Computed values

* MnP-type rhodium germanide: DFT (r2SCAN) computed energy gap 0.00 eV; vs expt.: band gap 0 eV (B31 (MnP type), a metal, no gap)